Calculated properties

At the DFT (r2SCAN) level, NbAuAl<sub>2</sub> (P4/mmm, no. 123) (-2% (100) biaxial strain) shows a c lattice constant of 3.682 angstrom, a density of 9.061 g/cm^3, an average nearest-neighbor distance ⟨d<sub>NN</sub>⟩ of 2.739 angstrom, a shortest Al nearest-neighbour distance of 2.739 angstrom, a d<sub>max</sub> from Al to its first coordination shell of 2.926 angstrom and a relative change in the (100) interplanar spacing of 1.910 %.